According to rev-vdW-DF2, an ordered monolayer of the thiol C2H6S (R-SH → RS* + H*, R = ethyl, H* on a surface anion) on bare rutile TiO2(110) (3.49 molecules per nm², 2 per cell) (remark: sensitive to the slab's thickness; protons moved, so the layer isn't quite the equation's product) has an avg. no. of bonds to substrate of 1 per molecule and an average distance from the adsorbate's S to the surface Ti atoms it is bonded to of 2.59 angstrom.
At the rev-vdW-DF2 level, an ordered monolayer of C6H6O (R-OH → RO* + H*, R = phenyl, H* on a surface anion) on bare monoclinic ZrO2(001) substrate (surface density 2.48 molecules per nm², 2 in each cell) shows an avg. no. of bonds to substrate of 2 per molecule and an average distance from the adsorbate's O to the surface Zr atoms it is bonded to of 2.21 angstrom.
At the rev-vdW-DF2 level, an ordered monolayer of the carboxylic acid C7H6O2 (R-COOH → RCOO* + ½ H2, R = phenyl) on bare WC(0001), ending in W (surface density 3.42 molecules per nm², 1 in each cell) shows an avg. no. of bonds to substrate of 2 per molecule and an average distance from the adsorbate's O to the surface W atoms it is bonded to of 2.10 angstrom.
According to rev-vdW-DF2, an ordered monolayer of the thiol C6HF5S (R-SH → RS* + ½ H2, R = pentafluorophenyl) on clean NiAl(110) surface (surface density 3.46 molecules per nm², 2 in each cell) has an avg. no. of bonds to substrate of 2.5 per molecule, an average distance from the adsorbate's S to the surface Ni atoms it is bonded to of 2.29 angstrom and an average distance from the adsorbate's S to the surface Al atoms it is bonded to of 2.44 angstrom.